DFT results

Q: What does DD-PBE0 on HSE06 geometries give for C on O's site in HfO2 (space group Pca21) (charge -1, spin 1/2, on the O site with 4 Hf at a mean 2.18 Å, about C1 symmetry, nucleus: Hf with 6 O at 2.05 to 2.26 Å and 1 C at 2.13 Å, 2.13 Å from the atom with the most spin) (remark: the electron may be partly the host's own; the isotropic part lacks core polarization)?
A: The isotropic hyperfine coupling constant of ¹⁷⁷Hf is 7.15 MHz and the dipolar ¹⁷⁷Hf hyperfine coupling constant T (A∥ = a_iso + 2T) is 2.74 MHz.